First-principles data

Q: What does HSE06 give for Sb incorporated on the Ga sublattice (Sb_Ga) in β-Ga₂O₃ (ground-state configuration in each charge state) (remark: not checked against measurements)?
A: The change in formation energy at a hydrostatic volume change of -1.5% (charge 0) is 261 meV, the change in formation energy at a hydrostatic volume change of +1.5% (charge 0) is -256 meV, the change in formation energy at -2% biaxial strain in the (001) plane (charge 0) is 497 meV, the change in formation energy at +2% biaxial strain in the (001) plane (charge 0) is -523 meV, the change in formation energy at -1% strain under uniaxial stress along [100] (charge 0) is 59 meV and the change in formation energy at +1% strain under uniaxial stress along [100] (charge 0) is -59 meV.

Task: estimate the r2SCAN result for the recoil ejection of SiCl from the surface of (111) face of silicon with Cl at a coverage of 7.8 nm⁻² substituting for H in an original termination of one H per outermost atom (SiCl with 3 Si-Si bonds to the surface given a translational kick straight out along the normal, its Si starting 2.06 Å under the highest atom, in a 1.15 nm² cell at 0 K) (remark: on a coarse k-mesh that may miss the band edges).
Answer: calculated band gap of the slab (before the kick) 1.36 eV